We ran PBEsol on O substituting for N in TiMoN (C2/c) (1 in 10) and found that its energy of substitution is -1.26 eV.
When tetragonal Ru<sub>2</sub>AlGe (P4/mmm) is calculated with PET-OMAD-S (machine-learned potential), the volume per atom is 13.2 Å³/atom.
When rhombohedral ordered In<sub>1.5</sub>Ga<sub>0.5</sub>S<sub>3</sub> (R3) is calculated with PBE, the formation enthalpy is -0.50 eV/atom.
We ran PBEsol on D019 Fe<sub>3</sub>Ge(0001) (P6<sub>3</sub>/mmc) (4.2 Å film) and found that its magnetization M is 1.70 μB/atom.
We ran PBE on orthorhombic Si<sub>2</sub>CGe(110) (Pmc2<sub>1</sub>) (9.0 Å film) and found that its mean distance to the closest neighbouring atom is 1.990 angstrom, its slab thickness d between the centres of the outermost atoms is 7.616 angstrom and its minimum atomic pair distance r<sub>min</sub> is 1.789 angstrom.
When alpha-SnS(010) (6.0 Å film) is calculated with HSE06, the EA is 4.18 eV. As measured, SnS (Pnma) has an electron affinity of 3.65 eV (single crystal, 300 K, XPS and IPES).
When Cl-site Se in tetragonal ordered CsCl<sub>0.5</sub>Br<sub>0.5</sub> (P4/mmm) (1 in 8) is calculated with PBEsol, the net magnetic moment of the simulation cell (spin only) is 0.998 μB and the largest atomic spin magnetic moment is 0.473 μB.
We ran PBEsol on orthorhombic Ta<sub>5</sub>NbC<sub>3</sub>N<sub>3</sub> (Imm2) and found that its a is 5.849 angstrom, its b-axis lattice constant is 9.058 angstrom and its lattice parameter c is 5.255 angstrom.
When orthorhombic NaLaZr<sub>2</sub>O<sub>6</sub> (Imm2) is calculated with MACE-MPA-0 (machine-learned potential), the formation enthalpy is -3.29 eV/atom.
When Si-site Ga in monoclinic ordered ZnSn<sub>0.5</sub>Si<sub>0.5</sub>O<sub>3</sub> (P2<sub>1</sub>/c) (1 in 4) is calculated with MACE-MPA-0 (machine-learned potential), the energy of substitution is 2.91 eV.
When an isolated sheet of hexagonal BAs (P6<sub>3</sub>/mmc) (4 layers) is calculated with rev-vdW-DF2, the IP is 5.17 eV.
We ran PET-OMAD-S (machine-learned potential) on monoclinic ordered Hf<sub>0.25</sub>Zr<sub>0.5</sub>Ti<sub>0.25</sub>Si (Pm) and found that its Voigt–Reuss–Hill shear modulus is 91.30 GPa, its modulus of elasticity (Hill average) is 225.3 GPa and its Poisson's ratio from the Hill-averaged bulk and shear moduli is 0.234.
When monoclinic TlTiPSe<sub>5</sub> (C2/m) is calculated with PBE, the mean P–neighbor distance (4 nearest neighbors) is 2.229 angstrom.
When diamond cubic Si(001) (Fd-3m) (8.2 Å film, hydrogen-capped) is calculated with LDA, the IP is 5.19 eV.
We ran PET-OMat-S (machine-learned potential) on Mg-site Ag in orthorhombic MgW (Cmmm) (under -1% of biaxial strain in the (010) plane, 1 in 18) and found that its energy of substitution is 0.04 eV.
When AgCu3O2 (R-3m) is calculated with LDA, the directionally averaged hole effective mass (harmonic mean) is 0.548 m0.
When trigonal ordered Cd<sub>0.25</sub>Zn<sub>0.75</sub>O(11-20) (P3m1) (8.2 Å film) is calculated with PBEsol, the IP is 5.89 eV.
We ran r2SCAN on tetragonal ordered Sc<sub>0.5</sub>Al<sub>0.5</sub>N(110) (P4/mmm) (10.7 Å film) and found that its IP is 3.76 eV.
When tetragonal Ti<sub>2</sub>V<sub>2</sub>Mn<sub>2</sub>FeCo (P4mm) is calculated with PBEsol, the a is 2.879 angstrom, the lattice parameter c is 5.769 angstrom, the volumetric mass density is 7.332 g/cm^3, the mean distance to the closest neighbouring atom is 2.471 angstrom, the mean Fe–neighbor distance (14 nearest neighbors) is 2.667 angstrom and the mean Co–neighbor distance (14 nearest neighbors) is 2.667 angstrom.
We ran TPSS on a neutral Mo-on-W antisite (site 2 of 2) in W3MoS8 (P-6m2) (36-atom cell, from the pure elements) (remark: doubtful: it includes the strain energy of another functional's geometry) and found that its defect formation energy is -0.24 eV.
When the (11-20) surface of B2NP (R3m) (7.2 Å film) is calculated with HSE06, the EA is 4.39 eV.
When Te-site Sb (site 2 of 3) in trigonal ordered MgS<sub>0.25</sub>Te<sub>0.75</sub> (P3m1) (1 in 12) is calculated with HSE06, the computed highest occupied to lowest unoccupied eigenvalue gap is 0.000 eV.
When orthorhombic TiGeO<sub>4</sub>(010) (Cmmm) (13.0 Å film) is calculated with vdW-DF2, the IP is 8.03 eV.
We ran RPBE on orthorhombic ZrSi<sub>2</sub> (Fddd) and found that its density of electronic states g(E) within roughly 0.2 eV on either side of the Fermi level is 0.333 states/eV per atom.